Calculations on a Zn atom (neighbours O at 1.85, 1.88, 2.13 and 2.25 Å; nearest metal Ga at 3.03 Å; 2.21 Å from the defect) at an O vacancy (charge +2; the missing O was bonded to 2 Ga and 2 Zn; nearest metals Ga at 2.1 Å, Zn at 2.2 Å, Zn at 2.5 Å, Ga at 2.6 Å and Ga at 3.4 Å) in amorphous In-Ga-Zn oxide (In:Ga:Zn = 1:2:1) with LAK on r2SCAN geometries (remark: such values missed their lab check; a learned potential made the glass; the sign means little, as η is near 1) yield a quadrupole coupling C_Q of ⁶⁷Zn of 47.7 MHz and a field-gradient asymmetry η of 0.96.
Calculations on a Zn atom (bonded to 4 O; 3.29 Å from the defect) at interstitial H (charge +1; as a hydroxyl; nearest metals Zn at 2.4 Å, Zn at 2.4 Å, Zn at 2.5 Å, Zn at 2.5 Å and Zn at 2.7 Å) in amorphous ternary oxide containing gallium and zinc in a mole ratio of 1 to 5 with LAK on r2SCAN geometries (remark: such values missed their lab check; a learned potential made the glass; the sign means little, as η is near 1) yield a quadrupole coupling C_Q of ⁶⁷Zn of -25.0 MHz.
Calculations on a Zn atom (bonded to 3 O and 1 H; to 4 O without the defect; 1.79 Å from the defect) at an O vacancy holding one H (charge -1; as H on metal; the missing O was bonded to 1 In and 2 Zn; nearest metals Zn at 1.2 Å, In at 1.8 Å, Zn at 2.0 Å, Zn at 3.2 Å and Zn at 3.3 Å) in amorphous phase of In-Ga-Zn-O with 2:1:3 cation stoichiometry with r²SCAN (remark: such values missed their lab check; a learned potential made the glass; it may ionize in a larger cell; metals trap two of the electrons, and in HSE06 such forms are almost never as stable as charge +1) yield a quadrupole coupling C_Q of ⁶⁷Zn of -18.7 MHz and a field-gradient asymmetry η of 0.85.
With HSE06 on r2SCAN geometries, we obtain for a Zn atom (neighbours O at 1.93, 2.11, 2.14 and 2.48 Å; H at 1.64 Å; nearest metal Ga at 2.82 Å; 1.64 Å from the defect) at an O vacancy holding two H (charge 0; as two H on metals; the missing O was bonded to 3 In and 1 Zn; nearest metals Zn at 2.3 Å, In at 2.3 Å, In at 2.4 Å, In at 2.5 Å and In at 3.0 Å) in amorphous phase of In-Ga-Zn-O with 1:3:6 cation stoichiometry (remark: such values missed their lab check; a learned potential made the glass) a quadrupole coupling C_Q of ⁶⁷Zn of 40.5 MHz and a field-gradient asymmetry η of 0.76.
Calculations on a Zn atom (bonded to 4 O; 3.84 Å from the defect) at interstitial H (charge -1; as a hydroxyl; nearest metals Zn at 2.2 Å, Zn at 2.4 Å, Zn at 2.5 Å, Zn at 2.6 Å and Zn at 2.7 Å) in amorphous Ga-Zn oxide (Ga:Zn = 1:2) with HSE06 on r2SCAN geometries (remark: such values missed their lab check; a learned potential made the glass; metals trap two of the electrons, and in HSE06 such forms are almost never as stable as charge +1; includes a lasting rearrangement of the glass) yield a quadrupole coupling C_Q of ⁶⁷Zn of 28.3 MHz.
Calculations on a Zn atom (bonded to 4 O; 3.10 Å from the defect) at interstitial H (charge -1; as H on metal; nearest metals Ga at 1.6 Å, Zn at 2.3 Å, Zn at 2.4 Å, Ga at 2.7 Å and Zn at 3.1 Å) in amorphous phase of In-Ga-Zn-O with 1:3:2 cation stoichiometry with HSE06 on r2SCAN geometries (remark: such values missed their lab check; a learned potential made the glass; usually not the lowest form at this charge) yield a quadrupole coupling C_Q of ⁶⁷Zn of 20.8 MHz.
With LAK on r2SCAN geometries, we obtain for a Zn atom (bonded to 5 O; 2.93 Å from the defect) at interstitial H (charge +1; as a hydroxyl; nearest metals Zn at 2.4 Å, In at 2.5 Å, In at 2.6 Å, In at 2.7 Å and Zn at 2.8 Å) in amorphous ternary oxide containing indium and zinc in a mole ratio of 2 to 1 (remark: such values missed their lab check; a learned potential made the glass) a quadrupole coupling C_Q of ⁶⁷Zn of -10.9 MHz.
Calculations on a Zn atom (bonded to 4 O; 3.48 Å from the defect) at an O vacancy with one H 2.8 Å away (charge -1; as H on metal; the missing O was bonded to 2 Ga and 1 Zn; the metals nearest to the vacant site are Ga at 1.5 Å, Zn at 1.9 Å, Ga at 2.1 Å, Zn at 3.3 Å and Ga at 3.4 Å) in amorphous Ga-Zn oxide (Ga:Zn = 1:1) with LAK on r2SCAN geometries (remark: such values missed their lab check; a learned potential made the glass; metals trap two of the electrons) yield a quadrupole coupling C_Q of ⁶⁷Zn of 24.9 MHz.
Calculations on a Zn atom (bonded to 4 O at 1.91 to 2.09 Å) (the lower in coupling of 2 such) in amorphous In-Ga-Zn oxide (In:Ga:Zn = 1:1:4) (defect-free, quenched sample 6) with r2SCAN with semicore states (remark: such values missed their lab check; a learned potential made the glass) yield a quadrupole coupling C_Q of ⁶⁷Zn of 23.3 MHz.
Calculations on a Zn atom (neighbours O at 1.90, 1.96, 1.98 and 1.98 Å; nearest metal In at 3.06 Å; 2.43 Å from the defect) at interstitial H (charge +1; as a hydroxyl; nearest metals Zn at 2.4 Å, Zn at 2.4 Å, In at 2.6 Å, Ga at 2.7 Å and In at 2.9 Å) in amorphous phase of In-Ga-Zn-O with 5:1:6 cation stoichiometry with LAK on r2SCAN geometries (remark: such values missed their lab check; a learned potential made the glass) yield a quadrupole coupling C_Q of ⁶⁷Zn of 10.5 MHz and a field-gradient asymmetry η of 0.45.
With r2SCAN with semicore states, we obtain for a Zn atom (bonded to 4 O at 1.95 to 2.06 Å) in amorphous ternary oxide containing indium and zinc in a mole ratio of 1 to 5 (non-defective cell, melt-quench realization 5) (remark: such values missed their lab check; a learned potential made the glass) a quadrupole coupling C_Q of ⁶⁷Zn of 19.0 MHz.
Calculations on a Zn atom (neighbours O at 1.93, 2.00 and 2.11 Å; H at 1.59 Å; nearest metal Zn at 2.68 Å; 1.59 Å from the defect) at interstitial H (charge -1; as H on metal; nearest metals Zn at 1.6 Å, Zn at 1.9 Å, In at 2.2 Å, Zn at 3.0 Å and In at 3.4 Å) in amorphous In-Zn oxide (In:Zn = 1:2) with HSE06 on r2SCAN geometries (remark: such values missed their lab check; a learned potential made the glass; usually not the lowest form at this charge; the sign means little, as η is near 1) yield a quadrupole coupling C_Q of ⁶⁷Zn of 25.5 MHz and a field-gradient asymmetry η of 0.98.
Calculations on a Zn atom (neighbours O at 1.97, 2.00 and 2.02 Å; H at 1.69 Å; nearest metal Zn at 2.91 Å; 1.69 Å from the defect) at an O vacancy holding one H (charge -1; as H on metal; the missing O was bonded to 2 Ga and 2 Zn; nearest metals Ga at 1.8 Å, Zn at 2.1 Å, Zn at 2.1 Å, Ga at 2.4 Å and Ga at 3.3 Å) in amorphous ternary oxide containing gallium and zinc in a mole ratio of 2 to 1 with LAK on r2SCAN geometries (remark: such values missed their lab check; a learned potential made the glass; metals trap two of the electrons; includes a lasting rearrangement of the glass) yield a quadrupole coupling C_Q of ⁶⁷Zn of -16.0 MHz and a field-gradient asymmetry η of 0.65.
Calculations on a Zn atom (bonded to 4 O; 3.81 Å from the defect) at interstitial H (charge -1; as a hydroxyl; nearest metals Zn at 2.4 Å, Zn at 2.5 Å, Ga at 2.9 Å, Ga at 3.2 Å and In at 3.3 Å) in amorphous phase of In-Ga-Zn-O with 3:1:2 cation stoichiometry with r²SCAN (remark: such values missed their lab check; a learned potential made the glass; it may ionize in a larger cell; metals trap two of the electrons, and in HSE06 such forms are almost never as stable as charge +1; includes a lasting rearrangement of the glass) yield a quadrupole coupling C_Q of ⁶⁷Zn of 13.7 MHz and a field-gradient asymmetry η of 0.68.
Calculations on a Zn atom (bonded to 4 O; 2.54 Å from the defect) at interstitial H (charge -1; as a hydroxyl; nearest metals Ga at 2.4 Å, Ga at 2.5 Å, Zn at 2.5 Å, In at 2.7 Å and In at 2.7 Å) in amorphous phase of In-Ga-Zn-O with 3:2:1 cation stoichiometry with r²SCAN (remark: such values missed their lab check; a learned potential made the glass; it may ionize in a larger cell; metals trap two of the electrons, and in HSE06 such forms are almost never as stable as charge +1) yield a quadrupole coupling C_Q of ⁶⁷Zn of 24.4 MHz and a field-gradient asymmetry η of 0.79.
With r²SCAN, we obtain for a Zn atom (bonded to 4 O; 2.34 Å from the defect) at interstitial H (charge +1; as a hydroxyl; nearest metals Ga at 2.3 Å, Zn at 2.3 Å, Ga at 2.7 Å, Ga at 3.0 Å and Ga at 3.6 Å) in amorphous ternary oxide containing gallium and zinc in a mole ratio of 5 to 1 (remark: such values missed their lab check; a learned potential made the glass) a quadrupole coupling C_Q of ⁶⁷Zn of -16.2 MHz and a field-gradient asymmetry η of 0.17.
With HSE06 on r2SCAN geometries, we obtain for a Zn atom (bonded to 4 O and 1 H; to 4 O without the defect; 1.92 Å from the defect) at an O vacancy holding one H (charge +1; as H on metal; the missing O was bonded to 1 In, 1 Ga and 1 Zn; nearest metals In at 1.7 Å, Zn at 2.1 Å, Ga at 2.4 Å, In at 3.2 Å and In at 3.4 Å) in amorphous phase of In-Ga-Zn-O with 2:3:1 cation stoichiometry (remark: such values missed their lab check; a learned potential made the glass; includes a lasting rearrangement of the glass) a quadrupole coupling C_Q of ⁶⁷Zn of 13.6 MHz.
With HSE06 on r2SCAN geometries, we obtain for a Zn atom (bonded to 4 O; 2.74 Å from the defect) at interstitial H (charge +1; as a hydroxyl; nearest metals Zn at 2.4 Å, Zn at 2.4 Å, Zn at 2.7 Å, In at 2.8 Å and Ga at 2.9 Å) in low-density amorphous structure of InGaZnO₄ at 5.24 grams per cubic centimetre (remark: such values missed their lab check; a learned potential made the glass; includes a lasting rearrangement of the glass) a quadrupole coupling C_Q of ⁶⁷Zn of -23.1 MHz.
With HSE06 on r2SCAN geometries, we obtain for a Zn atom (bonded to 4 O; 2.50 Å from the defect) at interstitial H (charge +1; as a hydroxyl; nearest metals Zn at 2.5 Å, Zn at 2.5 Å, Ga at 2.5 Å, In at 2.7 Å and In at 3.2 Å) in amorphous phase of In-Ga-Zn-O with 2:1:2 cation stoichiometry (remark: such values missed their lab check; a learned potential made the glass) a quadrupole coupling C_Q of ⁶⁷Zn of 19.2 MHz.
Calculations on a Zn atom (neighbours O at 1.92, 1.92 and 1.93 Å; H at 1.67 Å; nearest metal Zn at 2.62 Å; 1.67 Å from the defect) at an O vacancy holding two H (charge +2; as one H on metal and a hydroxyl; the missing O was bonded to 1 In, 1 Ga and 2 Zn; nearest metals Zn at 1.9 Å, Zn at 2.0 Å, Ga at 2.2 Å, In at 2.4 Å and Ga at 3.5 Å) in amorphous In-Ga-Zn oxide (In:Ga:Zn = 1:4:1) with r²SCAN (remark: such values missed their lab check; a learned potential made the glass; the structure isn't a minimum in HSE06) yield a quadrupole coupling C_Q of ⁶⁷Zn of 10.2 MHz and a field-gradient asymmetry η of 0.70.
With r²SCAN, we obtain for a Zn atom (bonded to 4 O; 2.76 Å from the defect) at interstitial H (charge -1; as a hydroxyl; nearest metals Ga at 2.5 Å, In at 2.6 Å, In at 2.7 Å, Zn at 2.8 Å and In at 2.8 Å) in amorphous phase of In-Ga-Zn-O with 3:1:1 cation stoichiometry (remark: such values missed their lab check; a learned potential made the glass; it may ionize in a larger cell; metals trap two of the electrons, and in HSE06 such forms are almost never as stable as charge +1) a quadrupole coupling C_Q of ⁶⁷Zn of -19.6 MHz and a field-gradient asymmetry η of 0.09.
Calculations on a Zn atom (bonded to 5 O; 2.63 Å from the defect) at an O vacancy holding one H (charge -1; as H on metal; the missing O was bonded to 4 In; nearest metals In at 2.0 Å, In at 2.4 Å, Zn at 2.6 Å, In at 2.8 Å and In at 2.8 Å) in amorphous phase of In-Ga-Zn-O with 10:1:1 cation stoichiometry with LAK on r2SCAN geometries (remark: such values missed their lab check; a learned potential made the glass; it may ionize in a larger cell; metals trap two of the electrons, and in HSE06 such forms are almost never as stable as charge +1; includes a lasting rearrangement of the glass) yield a quadrupole coupling C_Q of ⁶⁷Zn of 16.4 MHz.
With HSE06 on r2SCAN geometries, we obtain for a Zn atom (bonded to 4 O; 3.60 Å from the defect) at an O vacancy (charge +2; the missing O was bonded to 1 Ga and 3 Zn; nearest metals Zn at 2.1 Å, Zn at 2.3 Å, Ga at 2.9 Å, Zn at 2.9 Å and Zn at 3.4 Å) in amorphous In-Ga-Zn oxide (In:Ga:Zn = 1:1:2) (remark: such values missed their lab check; a learned potential made the glass) a quadrupole coupling C_Q of ⁶⁷Zn of 24.9 MHz.
With r²SCAN, we obtain for a Zn atom (bonded to 4 O; 2.95 Å from the defect) at an O vacancy (charge +2; the missing O was bonded to 1 In and 4 Zn; nearest metals Zn at 2.0 Å, Zn at 2.1 Å, Zn at 2.3 Å, In at 2.4 Å and Zn at 3.0 Å) in amorphous In-Zn oxide (In:Zn = 1:3) (remark: such values missed their lab check; a learned potential made the glass; includes a lasting rearrangement of the glass) a quadrupole coupling C_Q of ⁶⁷Zn of 23.3 MHz and a field-gradient asymmetry η of 0.82.